First-principles data

DFT (r2SCAN) run on CrNb2Rh (P4/mmm) finished: DOS at E_F = 0.75 per eV per atom